Simulation summary

r²SCAN gives an ordered alloy with scandium at a site fraction x = 1/8 on the titanium sublattice of titanium nitride (TiN) in Fm3̄m (neutral Ti7ScN8 cell of symmetry Fm-3m, in tension along [100], other stresses relaxed) a minimum Ti–N distance at maximum stress among atoms that are neighbors in the unstrained crystal of 2.05 Å, a max. Ti-N interatomic distance at max. stress (zero-strain neighbor list) of 2.45 Å, a minimum Sc–N distance at maximum stress among atoms that are neighbors in the unstrained crystal of 2.13 Å and a max. Sc-N interatomic distance at max. stress (zero-strain neighbor list) of 2.48 Å.